First-principles data

Calculations on C8H4Br2O2 (C2/c) with r2SCAN+rVV10 yield a ⟨q_Bader⟩(C) of 0.23 e, a ⟨q_Bader⟩(H) of 0.14 e, a ⟨q_Bader⟩(O) of -1.15 e and a ⟨q_Bader⟩(Br) of -0.05 e.
Calculations on trigonal MoIn₂Ra₃O₉ (No. 164) with DFT (r2SCAN) yield a Bader volume averaged over Ra sites of 24.7 Å^3, a Bader volume averaged over In sites of 11.4 Å^3, a Bader volume averaged over Mo sites of 8.5 Å^3 and a Bader volume averaged over O sites of 13.2 Å^3.